Compound	Symmetry	Case	Functional	Remark	Result
Mg2LaPd	Cmcm	Pb_Mg, 1 out of 12	PBEsol	-	ΔE_sub -0.47 eV
Fe4Co(10-11) surface	P-3m1	8.4 Å thin film	PBEsol	doubtful	work function Φ 4.64 eV
LuBiO3	Pnma	-	MN15	-	computed largest Eg near the Fermi energy 5.700 eV; computed energy of the lowest unoccupied state relative to the highest occupied state 5.700 eV
NiAgSe3(010) surface	C2/m	5.8 Å thin film	r2SCAN	-	work function Φ 5.47 eV
rock-salt SnSe	Fm-3m	Ta substituting for Sn, 1 in 16	MACE-MPA-0 (machine-learned potential)	-	ΔE_sub 0.71 eV
CrNi3	P4/mmm	Pt_Ni (next to 12 Ni), 1 out of 27	PBEsol	-	density of states N(E) averaged over approximately EF ± 0.4 eV 1.434 states/eV per atom
6R-TaS2	R3m	Pt substituting for Ta (site 1 of 2), 1 in 8	rVV10	-	ΔE_sub 2.84 eV
Ni3Sn-type UPt3(0001) surface	-	5.0 Å thin film	PBEsol	-	average nearest-neighbor distance 2.806 angstrom; height difference between the highest and lowest nuclei in the film 2.386 angstrom; shortest interatomic distance 2.796 angstrom
Sn2S3Te	P3m1	Al substituting for Sn (next to 3 S and 3 Te), 1 in 8	mBEEF	doubtful: it includes the strain energy of another functional's geometry	ΔE_sub -1.78 eV
V3Cr3Pd2	R32	-	rev-vdW-DF2	doubtful: the cells may be in different spin or electronic states, so their differences needn't come from the stated change	density of states N(E) averaged over approximately EF ± 0.4 eV 1.414 states/eV per atom
Sr2Ca2Si3GeN4	Pm	-	LDA	-	computed energy gap 0.00 eV
MgBi2	C2/m	-	r2SCAN	-	E_f -0.04 eV atom⁻¹